Computed values

## NiSi(010) (clean surface, Pnma indexing, b = shortest axis), surface Ni atom (bonded to H and 4 Si, and to Si of the adsorbate; 0.2 Å above the adsorbate-free surface's top heavy atom; one of 2 alike) beside intact adsorbed trisilylamine, coverage 0.89 per nm²
r²SCAN ΔSCF on r²SCAN+rVV10 geometries results
remark: its lab check passed, but had no case like this; the thin slab distorts; the surface is metastable, as it has a lower form; partly dissociated, with a bond stretched by over 18%; at best metastable, as a reacted form is lower
binding energy offset of the nickel 2p3/2 photoemission peak from the substrate's own peak: 0.02 eV
initial-state part of BE(Ni 2p3/2) − BE(substrate Ni 2p3/2): -0.08 eV
Ni 2p3/2 core-level shift from the substrate line (final-state part only): 0.10 eV